Computed values

## IrCu (P4/nmm)
r2SCAN meta-GGA results
B_0: 240 GPa

## In2V2O7 (Fd-3m)
r2SCAN+U+rVV10 results
B_0: 221 GPa

## RaNb7O9 (P4/mmm)
r2SCAN meta-GGA results
B_0: 214 GPa

## monoclinic SrAlF5 (P21/c, No. 14)
r2SCAN+rVV10 results
B_0: 76 GPa

## Ni2FeSbO6 (R3)
r2SCAN meta-GGA results
B_0: 200 GPa

## orthorhombic TbMnO3 (Pnma, No. 62)
r2SCAN meta-GGA results
B_0: 174 GPa
experiment: bulk modulus = 188 GPa (orthorhombic, 298 K, Birch-Murnaghan fit, K0' free, high-pressure synchrotron XRD)

## hexagonal Ba5Bi3 (P63/mcm, No. 193)
r2SCAN+rVV10 results
B_0: 27 GPa

## Mn6Rh6Ga3Ge (R-3m)
r2SCAN meta-GGA results
B_0: 159 GPa

## trigonal Sc3Pt2 (P-3m1, No. 164)
r2SCAN+rVV10 results
B_0: 121 GPa

## Mn2V3O8 (Pca21)
r2SCAN+U+rVV10 results
B_0: 143 GPa

## tetragonal SrLaBi (I4/mmm, No. 139)
r2SCAN+rVV10 results
B_0: 36 GPa

## MgFeO(BO3) warwickite
r2SCAN+U results
B_0: 156 GPa

## trigonal Sr6N3ClF2 (P-3m1, No. 164)
r2SCAN meta-GGA results
B_0: 58 GPa

## LuVO3 perovskite
r2SCAN meta-GGA results
B_0: 205 GPa

## trigonal NiAuBi2 (P-3m1, No. 164)
r2SCAN meta-GGA results
B_0: 89 GPa

## tetragonal Zr5Zn4 (I4/mmm, No. 139)
r2SCAN meta-GGA results
B_0: 111 GPa

## monoclinic Sr5Cr5O14 (Cm, No. 8)
r2SCAN+U results
B_0: 119 GPa

## orthorhombic La2WN3 (Immm, No. 71)
r2SCAN meta-GGA results
B_0: 157 GPa

## monoclinic Li3LuI6 (C2, No. 5)
r2SCAN meta-GGA results
B_0: 12 GPa

## rhombohedral Tl3AsS3 (R3m, No. 160)
r2SCAN+rVV10 results
B_0: 26 GPa

## Ag6ScF12 (R-3)
r2SCAN meta-GGA results
B_0: 65 GPa

## La5CO4 (Immm)
r2SCAN meta-GGA results
B_0: 122 GPa

## rhombohedral Ba3Y4O9 (R3, No. 146)
r2SCAN meta-GGA results
B_0: 112 GPa

## orthorhombic Ba3CdGa (Cmcm, No. 63)
r2SCAN+rVV10 results
B_0: 17 GPa